- NbTiN2 (P4/mmm), on the lattice of HfNbN2: PBEsol D(E) averaged from about 0.2 eV below to about 0.2 eV above EF 0.521 states/eV per atom, average vF 7.150 10⁵ m/s
- ReSSe, sheet: PBEsol D(E) averaged from about 0.2 eV below to about 0.2 eV above EF 0.540 states/eV per atom, average in-plane Young's modulus of the sheet 131.8 N/m